With LDA, we obtain for FePt2Ni (P4/mmm, tetragonal) (-0.75% uniaxial strain along [001]) a total magnetic moment per atom of 1.1 μB per atom.
With HSE06, we obtain for ordered Sn0.5Ge0.5 (P-3m1, trigonal) (+1.6% biaxial strain in the (0001) plane, other dimensions held) an electronic DOS in a window of about ±0.2 eV centered on the Fermi energy of 0.117 states/eV per atom.
Calculations on Pb2Zn3S2Se3 (R3m) with PET-OMat-S (machine-learned potential) yield an E_form of -0.5 eV per atom.
Calculations on ZnCrP2O7 (P1, triclinic) with PBEsol+U yield a largest on-site spin moment of 3.749 μB.